- AlAs (F4̄3m, #216), carbon on the arsenic sublattice at the As-core 30° Shockley partial dislocation, Burgers vector 1/6⟨112⟩, line along ⟨110⟩, glide plane (111), core structure: glide set, with its core atoms paired along the line, one defect per 16.1 Å of line: DFT-r2SCAN distance from C to its nearest atom (in the bulk, charge -1) 2.02 Å, Löwdin charge of C (in the bulk, charge -1) -1.05 e